Simulation summary

Crystal & Case & Theory & Remark & Point-defect segregation energy from bulk CuAl$_{2}$ (negative if exothermic) [eV] \\
\hline
diffusion of the Al self-interstitial along the (211) twin boundary in θ-CuAl2 & - & GGA-PBEsol & not checked against measurements; the defect's lowest form includes an antisite, and might come apart & -0.70 \\
diffusion of the Al vacancy along the metastable form of the coincidence interface of Al-terminated θ-CuAl2(001) with N-terminated WC-type TaN(0001) & 3:15 heterointerface supercell, azimuthal angle 15°, misfit strain of 0.1% and -3.7% accommodated in TaN & r²SCAN & this method missed its lab check; an idealized interface; the clean interface may be only metastable; a lower structure may exist & -1.35 \\